When Na5LiO6 (R32) is calculated with HSE06, the electron effective mass m* is 0.61 mₑ.
When Sr3Ga2O6 (I4/mmm) is calculated with r²SCAN, the electron effective mass m* is 0.38 mₑ.